Calculated properties

Q: What does r2SCAN+rVV10 give for an isolated Mn impurity in tetragonal In$_{4}$As$_{3}$Se (I$\bar{4}$2m) (remark: it replaces In)?
A: The solution energy E$_{sol}$ at solute saturation is -0.39 eV, the volume change ΔV is -19.0 Å³ per solute atom and the impurity magnetic moment is 4.2 μB.

Q: What does DFT-r2SCAN give for an isolated Sb impurity in Heusler Co$_{2}$FeGe (Fm$\bar{3}$m) (remark: it replaces Ge)?
A: The solution energy E$_{sol}$ at solute saturation is 0.99 eV and the volume change ΔV is 8.1 Å³ per solute atom.

Q: What does DFT-r2SCAN give for a dilute Ti solute on Ta's site in delta-TaN (Fm-3m)?
A: The solution energy E$_{sol}$ at solute saturation is -0.44 eV and the volume change ΔV is -3.4 Å³ per solute atom.

Q: What does DFT-r2SCAN give for an isolated Sn impurity in cubic Hf$_{2}$C (Fd$\bar{3}$m) (remark: it replaces Hf)?
A: The solution energy E$_{sol}$ at solute saturation is 4.27 eV and the volume change ΔV is -1.1 Å³ per solute atom.

Q: What does DFT-r2SCAN give for an isolated Mo impurity in beta-nickel monoaluminide (remark: it replaces Ni)?
A: The solution energy E$_{sol}$ at solute saturation is 1.24 eV and the volume change ΔV is 8.3 Å³ per solute atom.

Q: What does DFT-r2SCAN give for an isolated Fe impurity in monoclinic V$_{3}$Te$_{4}$ (C2/m) (remark: it replaces V)?
A: The solution energy E$_{sol}$ at solute saturation is 0.43 eV, the volume change ΔV is -1.2 Å³ per solute atom and the impurity magnetic moment is 3.2 μB.

Task: estimate the DFT-r2SCAN result for an isolated Cu impurity in C14 Laves phase TiFe$_{2}$ (remark: it replaces Fe).
Answer: solution energy E$_{sol}$ at solute saturation 0.42 eV and volume change ΔV -0.5 Å³ per solute atom

Q: What does DFT-r2SCAN give for an isolated Cr impurity in L12 Ni$_{3}$Pt (Pm$\bar{3}$m) (remark: it replaces Ni)?
A: The solution energy E$_{sol}$ at solute saturation is 0.50 eV, the volume change ΔV is 2.2 Å³ per solute atom and the impurity magnetic moment is -2.8 μB.